{"formula": "HfSi by thermal ALD from HfCl4 (first pulse), SiHCl3 (second pulse) and H2 (third pulse) on the Si-terminated HfSi(210) surface (axes b < c < a)", "case": "doses: 10 Pa for 2 s then 100 Pa for 10 s then 100 Pa for 10 s, with 5 s purges", "xc": "a mean-field microkinetic model on RPBE//rev-vdW-DF2 (worse than guessing on published processes)", "remark": "this model missed its lab check; some by-products' volatility is assumed; no growth of HfSi; that may be false, as this functional puts deposition too far uphill", "net Hf growth per cycle (100 °C) [atoms/nm²]": 0.00, "net Si growth per cycle (100 °C) [atoms/nm²]": 0.00, "net Hf growth per cycle (200 °C) [atoms/nm²]": 0.00, "net Si growth per cycle (200 °C) [atoms/nm²]": 0.00}
{"formula": "thermal atomic layer deposition of HfN from HfCl4 followed by (CH3)2NNH2 on the mixed Hf/N-terminated HfN(100) surface", "case": "doses: 10 Pa for 2 s then 100 Pa for 10 s, with 5 s purges", "xc": "a mean-field microkinetic model on r2SCAN+rVV10//rev-vdW-DF2 (worse than guessing on published processes)", "remark": "this model missed its lab check; the model lacks some of a nitride's states, so a lack of growth may be false; no growth of HfN; that may be false, as this functional puts deposition too far uphill", "net Hf growth per cycle (400 °C) [atoms/nm²]": 0.00, "net N growth per cycle (400 °C) [atoms/nm²]": 0.00}